DFT results

Ba$_{2}$ScBiSn$_{2}$O$_{9}$ [Cmmm] / MACE-MPA-0 (machine-learned potential) / lowest optical phonon frequency at Γ (imaginary shown as negative): -185.2 cm-1
MgPt$_{2}$ [Pnma] / EAM (force field) / Voigt–Reuss–Hill shear modulus: 29.20 GPa / Young's modulus (Voigt–Reuss–Hill average): 82.23 GPa / VRH Poisson's ratio: 0.408 / polycrystalline longitudinal sound velocity: 3.631 km s⁻¹ / isotropic aggregate V$_{S}$: 1.430 km s⁻¹ / Debye temperature derived from elastic moduli: 191.2 K
CrB$_{3}$ [R$\bar{3}$m] / rSCAN / density of electronic states g(E) within roughly 0.2 eV on either side of the Fermi level: 0.168 states/eV per atom
CoNi$_{4}$ [Immm], using the RuNi$_{4}$ cell parameters / PBEsol / density of electronic states g(E) within roughly 0.2 eV on either side of the Fermi level: 1.414 states/eV per atom / spin polarization near E$_{F}$: -76.29 % / largest on-site spin moment: 1.761 Bohr magnetons
Sc4RhAg3 [P4/mmm] / PBEsol / density of electronic states g(E) within roughly 0.2 eV on either side of the Fermi level: 0.876 states/eV per atom
NaCaLaBr6 [P3] / PBEsol / atomic volume: 27.2 Å³ per atom
TaTi4W5 [P4/mmm] / SevenNet-0 (machine-learned potential) / atomic volume: 16.0 Å³ per atom
Rb$_{2}$LiAuH$_{6}$ [I4/mmm], uniaxial [100] strain of +1% / HSE06 / calculated direct gap E$_{g}$,dir: 3.844 eV
SrPdO$_{3}$ [P6$_{3}$/mmc] / PBEsol (remark: without LO-TO splitting) / highest optical phonon frequency at Γ: 621 cm-1
NbWMo$_{2}$Se$_{8}$ [Imm2] / GFN1-xTB (tight binding) (remark: doubtful: it relaxed to a cell whose proportions differ from the given one's by over 8%) / density of electronic states g(E) within roughly 0.4 eV on either side of the Fermi level: 0.357 states/eV per atom
Pt$_{3}$Si$_{4}$ [C2/m] / MACE-MPA-0 (machine-learned potential) / enthalpy of formation: -0.55 eV/atom
Mo$_{2}$CrTaN$_{4}$ [P$\bar{3}$m1] / r2SCAN / enthalpy of formation: -0.63 eV/atom
HfNi$_{6}$Ge$_{6}$ [P6/mmm], under biaxial strain of -0.75% in the (0001) plane / r²SCAN+SOC / density of electronic states g(E) within roughly 0.4 eV on either side of the Fermi level: 0.550 states/eV per atom / strain energy: 1.446 meV/atom / mean in-plane stress (negative in compression): -2.412 GPa
HfCrAl$_{6}$ [P4/mmm], 120° spin spiral / r2SCAN (remark: doubtful) / atomic volume: 15.8 Å³ per atom
Cs$_{2}$MgSnS$_{4}$ [I$\bar{4}$2m] / WC / atomic volume: 28.8 Å³ per atom
Cu$_{3}$AuS$_{2}$ [R32] / r2SCAN / direction-averaged hole mass m$_{h}$ (harmonic mean): 1.380 m_0 / elastic constant C$_{11}$: 92.74 GPa / elastic constant C$_{12}$: 76.00 GPa / elastic constant C$_{13}$: 29.99 GPa / elastic constant C$_{33}$: 68.03 GPa
CdGeTeO6 [P312] / PBEsol (remark: without LO-TO splitting) / highest optical phonon frequency at Γ: 688 cm-1
Mg$_{2}$HfGeO$_{6}$ [R3], +3.6% axial strain along [0001] at fixed cross-section / SCAN / effective mass of electrons: 0.45 m_0
PbPdSe$_{2}$O$_{6}$ [C2/c] / DD-RSH-CAM / calculated direct gap E$_{g}$,dir: 5.112 eV
Na3InCl6 [R3], at 4 GPa / MS1 / calculated direct gap E$_{g}$,dir: 4.752 eV
Ba$_{3}$Sr$_{2}$CaPd$_{3}$Ag$_{3}$ [C2] / MACE-MPA-0 (machine-learned potential) / atomic volume: 31.4 Å³ per atom
La4Zn2Mg [R-3m], on the lattice of La4Zn2Al / r2SCAN / density of electronic states g(E) within roughly 0.2 eV on either side of the Fermi level: 1.062 states/eV per atom
ordered MoTe$_{1.75}$Se$_{0.25}$ [Cm] / rev-vdW-DF2 / calculated direct gap E$_{g}$,dir: 0.884 eV
SiSn [P-3m1], +1% uniaxial strain along [11-20] / HSE06 / a-axis lattice constant: 4.241 angstrom / c lattice constant: 13.86 angstrom / D$_{calc}$: 4.487 g/cm3 / average nearest-neighbor distance ⟨d$_{NN}$⟩: 2.534 angstrom / shortest center-to-vertex distance in the Si coordination polyhedron: 2.342 angstrom / d$_{max}$ from Si to its first coordination shell: 2.616 angstrom